r2SCAN+rVV10 predicts that a-Hf₀.₇₆La₀.₁₆Si₀.₀₈O₀.₈₈₁N₀.₆₉₂ (remark: a learned potential made the glass) has a Cahill–Pohl κ_min at 300 K of 0.85 W/m-K, a high-temperature minimum thermal conductivity (Cahill model) of 0.93 W/m-K, a longitudinal acoustic velocity of 4.68 km s⁻¹ and a transverse elastic wave velocity of 2.44 km s⁻¹. r2SCAN+rVV10 gives a-Ge₃₃.₃₃S₆₆.₆₇ (remark: a learned potential made the glass; its conductivities tend to be high) a Cahill–Pohl κ_min at 300 K of 0.34 W/m-K, a high-temperature minimum thermal conductivity (Cahill model) of 0.35 W/m-K, a longitudinal acoustic velocity of 2.74 km s⁻¹ and a transverse elastic wave velocity of 1.52 km s⁻¹. r2SCAN+rVV10 predicts that a-Sb₁₉Si₁₂Se₄₁Te₂₈ (remark: a learned potential made the glass; its conductivities tend to be high) has a Cahill–Pohl κ_min at 300 K of 0.24 W/m-K, a high-temperature minimum thermal conductivity (Cahill model) of 0.24 W/m-K, a longitudinal acoustic velocity of 2.13 km s⁻¹ and a transverse elastic wave velocity of 1.15 km s⁻¹. r2SCAN+rVV10 gives amorphous Hf76Al14Si5Zr5 oxynitride with 33% N (remark: a learned potential made the glass) a Cahill–Pohl κ_min at 300 K of 0.98 W/m-K, a high-temperature minimum thermal conductivity (Cahill model) of 1.1 W/m-K, a longitudinal acoustic velocity of 5.17 km s⁻¹ and a transverse elastic wave velocity of 2.67 km s⁻¹. r2SCAN+rVV10 gives amorphous Si54N46 at 2.782 g/cm³ (remark: a learned potential made the glass) a Cahill–Pohl κ_min at 300 K of 1.5 W/m-K, a high-temperature minimum thermal conductivity (Cahill model) of 2.1 W/m-K, a longitudinal acoustic velocity of 9.49 km s⁻¹ and a transverse elastic wave velocity of 5.58 km s⁻¹. r2SCAN+rVV10 gives amorphous Hf84Mg16 oxide (remark: a learned potential made the glass) a Cahill–Pohl κ_min at 300 K of 0.93 W/m-K, a high-temperature minimum thermal conductivity (Cahill model) of 1.0 W/m-K, a longitudinal acoustic velocity of 4.81 km s⁻¹ and a transverse elastic wave velocity of 2.52 km s⁻¹. r2SCAN+rVV10 predicts that amorphous Ge28Te45S17Se10 (remark: a learned potential made the glass; its conductivities tend to be high) has a Cahill–Pohl κ_min at 300 K of 0.27 W/m-K, a high-temperature minimum thermal conductivity (Cahill model) of 0.27 W/m-K, a longitudinal acoustic velocity of 2.32 km s⁻¹ and a transverse elastic wave velocity of 1.30 km s⁻¹. r2SCAN+rVV10 predicts that a-Ag₆Te₈₇Se₇ (remark: a learned potential made the glass; its conductivities tend to be high) has a Cahill–Pohl κ_min at 300 K of 0.24 W/m-K, a high-temperature minimum thermal conductivity (Cahill model) of 0.24 W/m-K, a longitudinal acoustic velocity of 2.25 km s⁻¹ and a transverse elastic wave velocity of 1.17 km s⁻¹. r2SCAN+rVV10 gives a-Si₃₀B₁₅N₅₅ (density 2.854 g/cm³) (remark: a learned potential made the glass) a Cahill–Pohl κ_min at 300 K of 1.6 W/m-K, a high-temperature minimum thermal conductivity (Cahill model) of 2.6 W/m-K, a longitudinal acoustic velocity of 10.3 km s⁻¹ and a transverse elastic wave velocity of 6.02 km s⁻¹. r2SCAN+rVV10 predicts that a-Si₀.₇₅Al₀.₂₅O₀.₃₇₁N₁.₀₀₃ (remark: a learned potential made the glass) has a Cahill–Pohl κ_min at 300 K of 1.5 W/m-K, a high-temperature minimum thermal conductivity (Cahill model) of 2.2 W/m-K, a longitudinal acoustic velocity of 9.33 km s⁻¹ and a transverse elastic wave velocity of 5.29 km s⁻¹. r2SCAN+rVV10 gives amorphous Hf31Ti27Zr27Y15 oxide (remark: a learned potential made the glass) a Cahill–Pohl κ_min at 300 K of 1.0 W/m-K, a high-temperature minimum thermal conductivity (Cahill model) of 1.2 W/m-K, a longitudinal acoustic velocity of 5.46 km s⁻¹ and a transverse elastic wave velocity of 2.86 km s⁻¹. r2SCAN+rVV10 gives amorphous 91.3ZrO₂-8.7Al₂O₃ (mol%) (remark: a learned potential made the glass) a Cahill–Pohl κ_min at 300 K of 1.1 W/m-K, a high-temperature minimum thermal conductivity (Cahill model) of 1.3 W/m-K, a longitudinal acoustic velocity of 6.19 km s⁻¹ and a transverse elastic wave velocity of 3.21 km s⁻¹. r2SCAN+rVV10 gives an amorphous solid of 75.0% PbO, 25.0% Ga2O3 by moles (remark: a learned potential made the glass) a Cahill–Pohl κ_min at 300 K of 0.44 W/m-K, a high-temperature minimum thermal conductivity (Cahill model) of 0.45 W/m-K, a longitudinal acoustic velocity of 2.70 km s⁻¹ and a transverse elastic wave velocity of 1.44 km s⁻¹. r2SCAN+rVV10 predicts that amorphous 41.7TiO₂-39.3SiO₂-19Nb₂O₅ (mol%) (remark: a learned potential made the glass) has a Cahill–Pohl κ_min at 300 K of 0.91 W/m-K, a high-temperature minimum thermal conductivity (Cahill model) of 1.0 W/m-K, a longitudinal acoustic velocity of 5.01 km s⁻¹ and a transverse elastic wave velocity of 2.85 km s⁻¹. r2SCAN+rVV10 gives a-Sb₁₉Ge₁₆S₄₃Te₂₂ (remark: a learned potential made the glass; its conductivities tend to be high) a Cahill–Pohl κ_min at 300 K of 0.28 W/m-K, a high-temperature minimum thermal conductivity (Cahill model) of 0.29 W/m-K, a longitudinal acoustic velocity of 2.39 km s⁻¹ and a transverse elastic wave velocity of 1.32 km s⁻¹. r2SCAN+rVV10 predicts that amorphous Al45Ti30Hf25 oxide (remark: a learned potential made the glass) has a Cahill–Pohl κ_min at 300 K of 1.2 W/m-K, a high-temperature minimum thermal conductivity (Cahill model) of 1.4 W/m-K, a longitudinal acoustic velocity of 6.09 km s⁻¹ and a transverse elastic wave velocity of 3.26 km s⁻¹. r2SCAN+rVV10 gives amorphous 67.5HfO₂-18.3Al₂O₃-7.1TiO₂-7.1ZrO₂ (mol%) (remark: a learned potential made the glass) a Cahill–Pohl κ_min at 300 K of 1.0 W/m-K, a high-temperature minimum thermal conductivity (Cahill model) of 1.2 W/m-K, a longitudinal acoustic velocity of 5.22 km s⁻¹ and a transverse elastic wave velocity of 2.78 km s⁻¹. r2SCAN+rVV10 gives a-Si₂₁Se₇₉ (remark: a learned potential made the glass; its conductivities tend to be high) a Cahill–Pohl κ_min at 300 K of 0.23 W/m-K, a high-temperature minimum thermal conductivity (Cahill model) of 0.23 W/m-K, a longitudinal acoustic velocity of 2.01 km s⁻¹ and a transverse elastic wave velocity of 1.05 km s⁻¹. r2SCAN+rVV10 predicts that amorphous Si71C23O6 at 2.424 g/cm³ (remark: a learned potential made the glass) has a Cahill–Pohl κ_min at 300 K of 1.2 W/m-K, a high-temperature minimum thermal conductivity (Cahill model) of 1.6 W/m-K, a longitudinal acoustic velocity of 8.12 km s⁻¹ and a transverse elastic wave velocity of 5.00 km s⁻¹. r2SCAN+rVV10 gives a-Si₀.₅₉Al₀.₄₁O₀.₇₃₅N₀.₇₀₆ (remark: a learned potential made the glass) a Cahill–Pohl κ_min at 300 K of 1.4 W/m-K, a high-temperature minimum thermal conductivity (Cahill model) of 2.0 W/m-K, a longitudinal acoustic velocity of 8.54 km s⁻¹ and a transverse elastic wave velocity of 4.80 km s⁻¹. r2SCAN+rVV10 gives amorphous Sb7S50Te43 (remark: a learned potential made the glass; its conductivities tend to be high) a Cahill–Pohl κ_min at 300 K of 0.27 W/m-K, a high-temperature minimum thermal conductivity (Cahill model) of 0.28 W/m-K, a longitudinal acoustic velocity of 2.33 km s⁻¹ and a transverse elastic wave velocity of 1.25 km s⁻¹. r2SCAN+rVV10 gives amorphous 43.9Al₂O₃-56.1ZrO₂ (mol%) (remark: a learned potential made the glass) a Cahill–Pohl κ_min at 300 K of 1.2 W/m-K, a high-temperature minimum thermal conductivity (Cahill model) of 1.5 W/m-K, a longitudinal acoustic velocity of 6.73 km s⁻¹ and a transverse elastic wave velocity of 3.61 km s⁻¹. r2SCAN+rVV10 gives amorphous 52.7Al₂O₃-35.1SiO₂-12.2CaO (mol%) (remark: a learned potential made the glass) a Cahill–Pohl κ_min at 300 K of 1.3 W/m-K, a high-temperature minimum thermal conductivity (Cahill model) of 1.6 W/m-K, a longitudinal acoustic velocity of 7.00 km s⁻¹ and a transverse elastic wave velocity of 3.97 km s⁻¹. r2SCAN+rVV10 gives a-Sb₄₈Ge₁₆Te₃₆ (remark: a learned potential made the glass; its conductivities tend to be high) a Cahill–Pohl κ_min at 300 K of 0.26 W/m-K, a high-temperature minimum thermal conductivity (Cahill model) of 0.27 W/m-K, a longitudinal acoustic velocity of 2.36 km s⁻¹ and a transverse elastic wave velocity of 1.29 km s⁻¹. r2SCAN+rVV10 gives amorphous Si83N10H7 at 2.191 g/cm³ (remark: a learned potential made the glass) a Cahill–Pohl κ_min at 300 K of 1.1 W/m-K, a high-temperature minimum thermal conductivity (Cahill model) of 1.3 W/m-K, a longitudinal acoustic velocity of 7.32 km s⁻¹ and a transverse elastic wave velocity of 4.40 km s⁻¹. r2SCAN+rVV10 gives a-Ge₃₆As₂₀Se₄₄ (remark: a learned potential made the glass; its conductivities tend to be high) a Cahill–Pohl κ_min at 300 K of 0.35 W/m-K, a high-temperature minimum thermal conductivity (Cahill model) of 0.36 W/m-K, a longitudinal acoustic velocity of 2.79 km s⁻¹ and a transverse elastic wave velocity of 1.54 km s⁻¹. r2SCAN+rVV10 gives amorphous 95Al₂O₃-5La₂O₃ (mol%) (remark: a learned potential made the glass) a Cahill–Pohl κ_min at 300 K of 1.4 W/m-K, a high-temperature minimum thermal conductivity (Cahill model) of 1.7 W/m-K, a longitudinal acoustic velocity of 7.46 km s⁻¹ and a transverse elastic wave velocity of 4.07 km s⁻¹. r2SCAN+rVV10 gives amorphous In88Al6Si6 oxide (remark: a learned potential made the glass) a Cahill–Pohl κ_min at 300 K of 0.88 W/m-K, a high-temperature minimum thermal conductivity (Cahill model) of 0.97 W/m-K, a longitudinal acoustic velocity of 4.86 km s⁻¹ and a transverse elastic wave velocity of 2.43 km s⁻¹. r2SCAN+rVV10 predicts that amorphous Sb33Ge31S36 (remark: a learned potential made the glass; its conductivities tend to be high) has a Cahill–Pohl κ_min at 300 K of 0.39 W/m-K, a high-temperature minimum thermal conductivity (Cahill model) of 0.40 W/m-K, a longitudinal acoustic velocity of 3.02 km s⁻¹ and a transverse elastic wave velocity of 1.68 km s⁻¹. r2SCAN+rVV10 gives amorphous Hf70Ta16Si14 oxide (remark: a learned potential made the glass) a Cahill–Pohl κ_min at 300 K of 0.92 W/m-K, a high-temperature minimum thermal conductivity (Cahill model) of 1.0 W/m-K, a longitudinal acoustic velocity of 4.74 km s⁻¹ and a transverse elastic wave velocity of 2.56 km s⁻¹. r2SCAN+rVV10 gives amorphous Hf75Si25 oxynitride with 50% N (remark: a learned potential made the glass) a Cahill–Pohl κ_min at 300 K of 0.95 W/m-K, a high-temperature minimum thermal conductivity (Cahill model) of 1.1 W/m-K, a longitudinal acoustic velocity of 5.06 km s⁻¹ and a transverse elastic wave velocity of 2.63 km s⁻¹. r2SCAN+rVV10 gives amorphous 56.6In₂O₃-20.4Ga₂O₃-23HfO₂ (mol%) (remark: a learned potential made the glass) a Cahill–Pohl κ_min at 300 K of 0.90 W/m-K, a high-temperature minimum thermal conductivity (Cahill model) of 1.0 W/m-K, a longitudinal acoustic velocity of 4.95 km s⁻¹ and a transverse elastic wave velocity of 2.49 km s⁻¹.